Calculated properties

Q: What does r²SCAN give for the calcium silver fluoride CaAg2F8 in I422, no. 97?
A: The Vzz(Ag) is -22.4 ×10²¹ V/m², the asymmetry parameter of the electric field gradient at Ag is 0.11, the Vzz(Ca) is 0.63 ×10²¹ V/m², the asymmetry parameter of the electric field gradient at Ca is 0.00, the size of the Ca NMR quadrupolar coupling CQ is 0.620 MHz and the highest nuclear quadrupole resonance frequency of calcium is 0.133 MHz.

Task: estimate the r²SCAN result for intermetallic LaPd4Pt2 in I4/mmm, no. 139.
Answer: Re(ε) at 633 nm -2.4 and imaginary permittivity ε″ at 633 nm 19

Task: estimate the r2SCAN+rVV10 result for Cs2DyLuS4 in P-3m1.
Answer: S 3p orbital occupancy per atom 4.9 and S 3p-band center vs. VBM (occupied states) -1.49 eV

Q: What does r²SCAN give for K5NpO4(O2)2 in I-4, no. 82?
A: The basal-plane hole effective mass is 25 mₑ and the hole effective mass along c is 18 mₑ.